Q: What does revTPSS give for TiMoSe2Te2 (Pm, #6)?
A: The density of states within about 0.4 eV of the Fermi energy is 0.628 states/eV per atom.

Q: What does PBEsol give for Mn6GaSn (P-6m2, #187) (+0.8% uniaxial deformation along [0001])?
A: The atomic volume is 12.4 A^3/atom.